DFT results

gaseous SeCl(NEt2), name: chloro(diethylamido)selenium by r2SCAN-D4//ωB97X-D3(BJ) (remark: not checked against measurements; an electronic state is unsure) → vertical detachment energy of the anion (weakly bound fragments) 3.72 eV